Simulation summary

Formula & System & Functional & Remark & Areal density of contacts from the film's Zr to the electrode's Al [per nm²] & Shortest length of contacts from the film's Zr to the electrode's Al [Å] & Mean length of contacts from the film's Zr to the electrode's Al [Å] & Areal density of contacts from the film's Hf to the electrode's Al [per nm²] & Shortest length of contacts from the film's Hf to the electrode's Al [Å] & Mean length of contacts from the film's Hf to the electrode's Al [Å] \\
\hline
a shorted capacitor of polar (Pca21) Hf0.5Zr0.5O2 (001) between RuAl(110) electrodes & 8 cation planes thick, ordered alloy, CsCl-type RuAl strained to fit the film, abrupt single-domain model, polarization counted from cubic fluorite, with 1/2 O added for each outermost cation at its top interface, polarized toward the top interface, at the interface that the polarization points toward & r2SCAN+rVV10 & not checked against measurements; the film reconstructed here & 5.0 & 2.92 & 3.02 & 5.0 & 3.10 & 3.26 \\